First-principles data

[G0W0 from r2SCAN (with r2SCAN's spin-orbit coupling added)] BaMg2S3 [Cmcm]: calculated minimum direct band gap (G0W0+SOC) = 4.24 eV, calculated energy difference between the lowest direct and fundamental quasiparticle gaps (G₀W₀ including spin–orbit coupling) = 0.25 eV
[G0W0 from r2SCAN (with r2SCAN's spin-orbit coupling added)] lanthanum tantalate (LaTaO4) [Cmc21]: calculated minimum direct band gap (G0W0+SOC) = 5.60 eV, calculated energy difference between the lowest direct and fundamental quasiparticle gaps (G₀W₀ including spin–orbit coupling) = 0.18 eV
[G0W0 from r2SCAN (with r2SCAN's spin-orbit coupling added)] Mg3Se2S [P-3m1]: calculated minimum direct band gap (G0W0+SOC) = 4.40 eV, calculated energy difference between the lowest direct and fundamental quasiparticle gaps (G₀W₀ including spin–orbit coupling) = 0.77 eV
[G0W0 from r2SCAN (with r2SCAN's spin-orbit coupling added)] LiTaSiO5 [P21/c]: calculated minimum direct band gap (G0W0+SOC) = 6.41 eV, calculated energy difference between the lowest direct and fundamental quasiparticle gaps (G₀W₀ including spin–orbit coupling) = 0.00 eV
[G0W0 from r2SCAN (with r2SCAN's spin-orbit coupling added)] MgZnTeSe [R3m]: calculated minimum direct band gap (G0W0+SOC) = 1.82 eV, calculated energy difference between the lowest direct and fundamental quasiparticle gaps (G₀W₀ including spin–orbit coupling) = 0.00 eV
[G0W0 from r2SCAN (with r2SCAN's spin-orbit coupling added)] ZnInPS [R3m]: calculated minimum direct band gap (G0W0+SOC) = 1.82 eV, calculated energy difference between the lowest direct and fundamental quasiparticle gaps (G₀W₀ including spin–orbit coupling) = 0.00 eV
[G0W0 from r2SCAN (with r2SCAN's spin-orbit coupling added)] Li3LaAs2 [P-3m1]: calculated minimum direct band gap (G0W0+SOC) = 1.43 eV, calculated energy difference between the lowest direct and fundamental quasiparticle gaps (G₀W₀ including spin–orbit coupling) = 0.61 eV
[G0W0 from r2SCAN (with r2SCAN's spin-orbit coupling added)] Zr3SnO8 [P-43m]: calculated minimum direct band gap (G0W0+SOC) = 6.12 eV, calculated energy difference between the lowest direct and fundamental quasiparticle gaps (G₀W₀ including spin–orbit coupling) = 0.05 eV
[G0W0 from r2SCAN (with r2SCAN's spin-orbit coupling added)] Rb2TiTeO6 [R3]: calculated minimum direct band gap (G0W0+SOC) = 4.73 eV, calculated energy difference between the lowest direct and fundamental quasiparticle gaps (G₀W₀ including spin–orbit coupling) = 0.00 eV
[G0W0 from r2SCAN (with r2SCAN's spin-orbit coupling added)] SrSc2Te4 [Pnma]: calculated minimum direct band gap (G0W0+SOC) = 1.30 eV, calculated energy difference between the lowest direct and fundamental quasiparticle gaps (G₀W₀ including spin–orbit coupling) = 0.00 eV
[G0W0 from r2SCAN (with r2SCAN's spin-orbit coupling added)] MgAuInSe3 [Cm]: calculated minimum direct band gap (G0W0+SOC) = 0.56 eV, calculated energy difference between the lowest direct and fundamental quasiparticle gaps (G₀W₀ including spin–orbit coupling) = 0.01 eV
[G0W0 from r2SCAN (with r2SCAN's spin-orbit coupling added)] podlesnoite (BaCa2(CO3)2F2): calculated minimum direct band gap (G0W0+SOC) = 8.82 eV, calculated energy difference between the lowest direct and fundamental quasiparticle gaps (G₀W₀ including spin–orbit coupling) = 0.00 eV
[G0W0 from r2SCAN (with r2SCAN's spin-orbit coupling added)] zinc cyanamide (ZnCN2) [I-42d]: calculated minimum direct band gap (G0W0+SOC) = 6.06 eV, calculated energy difference between the lowest direct and fundamental quasiparticle gaps (G₀W₀ including spin–orbit coupling) = 0.43 eV
[G0W0 from r2SCAN (with r2SCAN's spin-orbit coupling added)] PtGeTe [P213]: calculated minimum direct band gap (G0W0+SOC) = 0.91 eV, calculated energy difference between the lowest direct and fundamental quasiparticle gaps (G₀W₀ including spin–orbit coupling) = 0.26 eV
[G0W0 from r2SCAN (with r2SCAN's spin-orbit coupling added)] Rb2TeSe4 [C2/m]: calculated minimum direct band gap (G0W0+SOC) = 2.08 eV, calculated energy difference between the lowest direct and fundamental quasiparticle gaps (G₀W₀ including spin–orbit coupling) = 0.13 eV
[G0W0 from r2SCAN (with r2SCAN's spin-orbit coupling added)] Lu3TaO7 [C2221]: calculated minimum direct band gap (G0W0+SOC) = 5.63 eV, calculated energy difference between the lowest direct and fundamental quasiparticle gaps (G₀W₀ including spin–orbit coupling) = 0.13 eV
[G0W0 from r2SCAN (with r2SCAN's spin-orbit coupling added)] HgZnSeS [R3m]: calculated minimum direct band gap (G0W0+SOC) = 0.55 eV, calculated energy difference between the lowest direct and fundamental quasiparticle gaps (G₀W₀ including spin–orbit coupling) = 0.00 eV
[G0W0 from r2SCAN (with r2SCAN's spin-orbit coupling added)] InSbS3 [Pnma]: calculated minimum direct band gap (G0W0+SOC) = 2.30 eV, calculated energy difference between the lowest direct and fundamental quasiparticle gaps (G₀W₀ including spin–orbit coupling) = 0.15 eV
[G0W0 from r2SCAN (with r2SCAN's spin-orbit coupling added)] indium monoselenide (InSe) [Pnnm]: calculated minimum direct band gap (G0W0+SOC) = 1.92 eV, calculated energy difference between the lowest direct and fundamental quasiparticle gaps (G₀W₀ including spin–orbit coupling) = 0.58 eV
[G0W0 from r2SCAN (with r2SCAN's spin-orbit coupling added)] Mg4HgS5 [C2/m]: calculated minimum direct band gap (G0W0+SOC) = 4.16 eV, calculated energy difference between the lowest direct and fundamental quasiparticle gaps (G₀W₀ including spin–orbit coupling) = 0.63 eV
[G0W0 from r2SCAN (with r2SCAN's spin-orbit coupling added)] ε-lutetium sulfide: calculated minimum direct band gap (G0W0+SOC) = 4.39 eV, calculated energy difference between the lowest direct and fundamental quasiparticle gaps (G₀W₀ including spin–orbit coupling) = 0.36 eV
[G0W0 from r2SCAN (with r2SCAN's spin-orbit coupling added)] SrAlGeF [P3m1]: calculated minimum direct band gap (G0W0+SOC) = 2.24 eV, calculated energy difference between the lowest direct and fundamental quasiparticle gaps (G₀W₀ including spin–orbit coupling) = 0.81 eV
[G0W0 from r2SCAN (with r2SCAN's spin-orbit coupling added)] Mg2ZnN2 [I4/mmm]: calculated minimum direct band gap (G0W0+SOC) = 1.68 eV, calculated energy difference between the lowest direct and fundamental quasiparticle gaps (G₀W₀ including spin–orbit coupling) = 0.08 eV
[G0W0 from r2SCAN] Al4SiC4 [Pnma]: calculated minimum direct band gap (G0W0+SOC) = 2.36 eV, calculated energy difference between the lowest direct and fundamental quasiparticle gaps (G₀W₀ including spin–orbit coupling) = 0.03 eV